First-principles data

crystal  symmetry  case  method  result
Cu2CoBr4  I-42m, No. 121  -  r²SCAN+rVV10  net magnetic moment μ 0.4 Bohr magnetons per atom
V5Al2(100) surface  C2/m, No. 12  13.7 Å slab  HSE06 hybrid DFT  electronic density of states near the Fermi level (within about 0.2 eV) 0.584 states/eV per atom
InGa3N2Sb2(11-20) surface  R3m, No. 160  9.5 Å slab  r2SCAN meta-GGA  ionization potential (IP) 4.4 eV
MgTiN2  R-3m  (11-20) surface, 10.5 Å film  r²SCAN+D3(BJ)-ATM  ionization potential (IP) 4.2 eV